Calculated properties

interstitial H in non-crystalline InGaZnO4 was studied in DD-PBE0 (remark: a learned potential made the glass; not checked against measurements; only 19 of 64 sites gave a value; in r2SCAN it would probably ionise first at some sites; a larger cell would probably lower r2SCAN's barrier at most sites), where its standard deviation among sites of the lowest single-hop barrier for hydrogen hopping from a metal to a hydroxyl, charge state -1 equals 0.40 eV.
Within DFT (r2SCAN), V_O in a-In-Zn-O (In:Zn = 1:5) (remark: a learned potential made the glass; not checked against measurements) is found to have a standard deviation across sites of the minimum activation energy for a single vacancy jump, in the +2 charge state of 0.34 eV.
interstitial H in amorphous In-Ga-Zn oxide (In:Ga:Zn = 1:4:1) was studied in DFT (r2SCAN) (remark: a learned potential made the glass; not checked against measurements; in r2SCAN it would probably ionise first at some sites), where its σ of the lowest single-hop Em over sites (H transfer from metal to metal, charge -1) equals 0.38 eV.
Within HSE06 (relaxed in HSE06), an O vacancy with two H inside, in amorphous InGaZnO (cation ratio In:Ga:Zn = 3:1:1) (remark: a learned potential made the glass; not checked against measurements) is found to have a σ of the lowest single-hop Em over sites (H transfer from metal to metal, charge 0) of 0.31 eV and a std. dev. over sites of the min. single-hop barrier height, 2 H on metals → H on metal + OH, q = 0 of 0.38 eV.
V_O in a-In-Zn-O (In:Zn = 1:3) was studied in DD-PBE0 (remark: a learned potential made the glass; not checked against measurements), where its standard deviation across sites of the minimum activation energy for a single vacancy jump, in the +2 charge state equals 0.38 eV.
H_O (one H on an O site) in amorphous In-Ga-Zn oxide with In:Ga:Zn = 1:1:2 was studied in HISS (remark: a learned potential made the glass; not checked against measurements), where its standard deviation among sites of the lowest single-hop barrier for hydrogen hopping from a metal to a hydroxyl, charge state +1 equals 0.37 eV and its σ of the lowest single-hop Em over sites (H transfer from metal to metal, charge +1) equals 0.84 eV.
Within DD-PBE0, oxygen vacancy in 4:2:3 amorphous In-Ga-Zn oxide (In:Ga:Zn cation ratio) (remark: a learned potential made the glass; not checked against measurements; in r2SCAN it would probably ionise first at most sites; a larger cell would probably lower r2SCAN's barrier at most sites) is found to have a standard deviation across sites of the minimum activation energy for a single vacancy jump, in the 0 charge state of 0.44 eV.
Within HSE06 (relaxed in HSE06), an O vacancy capturing one H in amorphous In-Zn-O (In:Zn = 1:1) (remark: a learned potential made the glass; not checked against measurements; in r2SCAN it would probably ionise first at some sites) is found to have a standard deviation among sites of the lowest single-hop barrier for hydrogen hopping from a metal to a hydroxyl, charge state +1 of 0.32 eV.